We ran PBEsol+DMFT on cubic Ti-Pt-In compound Ti6PtIn (Pm-3) (at 1.5 GPa) and found that its maximum long-time d-shell magnetic moment in the paramagnetic phase is 0.230 μ_B, its largest instantaneous d-electron local moment is 1.660 μ_B and its m*/m_band is 1.230.
We ran PBEsol+DMFT on tetragonal lanthanum cobalt tin nitride LaCoSnN (P4/nmm) and found that its maximum long-time d-shell magnetic moment in the paramagnetic phase is 0.515 μ_B, its largest instantaneous d-electron local moment is 1.455 μ_B and its m*/m_band is 1.759.
We ran PBEsol+DMFT on orthorhombic Fe-Co compound Fe3Co (Immm) and found that its maximum long-time d-shell magnetic moment in the paramagnetic phase is 2.115 μ_B and its largest instantaneous d-electron local moment is 2.520 μ_B.
We ran PBEsol+DMFT on tetragonal Pt-Ni compound Pt3Ni5 (I-4m2) and found that its maximum long-time d-shell magnetic moment in the paramagnetic phase is 0.312 μ_B, its largest instantaneous d-electron local moment is 1.056 μ_B and its m*/m_band is 1.836.
We ran PBEsol+DMFT on rhombohedral Ag2MnSeO6 (R3) and found that its maximum long-time d-shell magnetic moment in the paramagnetic phase is 2.945 μ_B and its largest instantaneous d-electron local moment is 3.143 μ_B.
When CoNi (Pmma) (at 5 GPa) is calculated with PBEsol+DMFT, the maximum long-time d-shell magnetic moment in the paramagnetic phase is 0.961 μ_B, the largest instantaneous d-electron local moment is 1.649 μ_B and the m*/m_band is 2.348.
When NiCu6 (R-3) is calculated with PBEsol+DMFT, the maximum long-time d-shell magnetic moment in the paramagnetic phase is 0.108 μ_B, the largest instantaneous d-electron local moment is 0.957 μ_B and the m*/m_band is 1.256.
We ran PBEsol+DMFT on SrCaNi8Sn4 (I422) (+0.8% biaxial strain in the (110) plane) and found that its maximum long-time d-shell magnetic moment in the paramagnetic phase is 0.078 μ_B, its largest instantaneous d-electron local moment is 0.958 μ_B and its m*/m_band is 1.360.
We ran PBEsol+DMFT on BaSrTiRuO6 (F-43m) (+3% uniaxial strain along [111]) and found that its maximum long-time d-shell magnetic moment in the paramagnetic phase is 1.569 μ_B and its largest instantaneous d-electron local moment is 2.000 μ_B.
When tetragonal Gd-Co-Al compound GdCoAl5 (P4/mmm) is calculated with PBEsol+DMFT, the maximum long-time d-shell magnetic moment in the paramagnetic phase is 0.051 μ_B, the largest instantaneous d-electron local moment is 1.316 μ_B and the m*/m_band is 1.090.
We ran PBEsol+DMFT on hexagonal Mn-Ga-Al compound MnGa2Al6 (P-6) and found that its maximum long-time d-shell magnetic moment in the paramagnetic phase is 0.293 μ_B, its largest instantaneous d-electron local moment is 1.897 μ_B and its m*/m_band is 1.159.
When hexagonal zirconium iron antimonide Zr6FeSb2 (P-62m) is calculated with PBEsol+DMFT, the maximum long-time d-shell magnetic moment in the paramagnetic phase is 0.414 μ_B, the largest instantaneous d-electron local moment is 1.823 μ_B and the m*/m_band is 1.122.
When D03 triiron aluminide (+1.5% uniaxial strain along [110]) is calculated with PBEsol+DMFT, the maximum long-time d-shell magnetic moment in the paramagnetic phase is 2.202 μ_B and the largest instantaneous d-electron local moment is 2.531 μ_B.
When monoclinic VHfSe3Te (Pm) is calculated with PBEsol+DMFT, the maximum long-time d-shell magnetic moment in the paramagnetic phase is 1.347 μ_B, the largest instantaneous d-electron local moment is 2.155 μ_B and the m*/m_band is 2.319.
When hexagonal dysprosium iron boride DyFe3B2 (P6/mmm) is calculated with PBEsol+DMFT, the maximum long-time d-shell magnetic moment in the paramagnetic phase is 0.580 μ_B, the largest instantaneous d-electron local moment is 1.790 μ_B and the m*/m_band is 1.763.
When tetragonal La-Co-Bi compound LaCoBi2 (P4/nmm) is calculated with PBEsol+DMFT, the maximum long-time d-shell magnetic moment in the paramagnetic phase is 0.809 μ_B, the largest instantaneous d-electron local moment is 1.554 μ_B and the m*/m_band is 2.535.
When Ti2HfMoC4 (C2/m) is calculated with PBEsol+DMFT, the maximum long-time d-shell magnetic moment in the paramagnetic phase is 0.113 μ_B, the largest instantaneous d-electron local moment is 1.728 μ_B and the m*/m_band is 1.066.
We ran PBEsol+DMFT on tetragonal Fe-Ir-Al compound Fe4IrAl5 (P4/mmm) (-0.8% biaxial strain in the (001) plane) and found that its maximum long-time d-shell magnetic moment in the paramagnetic phase is 0.581 μ_B, its largest instantaneous d-electron local moment is 1.719 μ_B and its m*/m_band is 1.658.
When rhombohedral V-Pt-Al compound VPt2Al4 (R-3m) (+3% uniaxial strain along [1-100]) is calculated with PBEsol+DMFT (remark: not the ground state), the maximum long-time d-shell magnetic moment in the paramagnetic phase is 2.505 μ_B and the largest instantaneous d-electron local moment is 2.915 μ_B.
When tetragonal HfZrIr2Co2In2 (P-4m2) (-2.4% biaxial strain in the (001) plane) is calculated with PBEsol+DMFT, the maximum long-time d-shell magnetic moment in the paramagnetic phase is 0.738 μ_B, the largest instantaneous d-electron local moment is 1.536 μ_B and the m*/m_band is 2.215.
We ran PBEsol+DMFT on Ti4PbC2Se (P-6m2) and found that its maximum long-time d-shell magnetic moment in the paramagnetic phase is 0.091 μ_B, its largest instantaneous d-electron local moment is 1.574 μ_B and its m*/m_band is 1.126.
We ran PBEsol+DMFT on YTi3N4 (P63/mmc) and found that its maximum long-time d-shell magnetic moment in the paramagnetic phase is 0.099 μ_B, its largest instantaneous d-electron local moment is 1.416 μ_B and its m*/m_band is 1.138.
When tetragonal cesium tetrabromomanganate (Cs2MnBr4) (I4/mmm) is calculated with PBEsol+DMFT (remark: not the ground state), the maximum long-time d-shell magnetic moment in the paramagnetic phase is 4.870 μ_B and the largest instantaneous d-electron local moment is 4.883 μ_B.
We ran PBEsol+DMFT on monoclinic potassium ruthenium oxide KRuO3 (P21/c) (+1% biaxial strain in the (001) plane, other dimensions held) and found that its maximum long-time d-shell magnetic moment in the paramagnetic phase is 0.684 μ_B and its largest instantaneous d-electron local moment is 1.571 μ_B.